First-principles data

The reaction Ru(dmbd)(CO)3 → Ru(CO)3* + dmbd* (Ru(dmbd)(CO)3 = tricarbonyl(2,3-dimethylbutadiene)ruthenium) at a full inhibitor layer of butanal (bound by butanal → C4H7O* + ½ H2; 5.6 per nm²) on bare TiN(100) (1.78 nm² cell, gas at 10 Pa) was studied in transition-state theory on r2SCAN+rVV10 (remark: not checked against measurements; from a constrained structure, not a true saddle; the inhibitors move aside, over an unknown barrier; with estimated vibrations), where its log10 of the prefactor of the reaction from the adsorbed state in s⁻¹ (250 °C) equals 11.1 and its log10 of the rate constant of the reaction from the adsorbed state in s⁻¹ (250 °C) equals -41.4.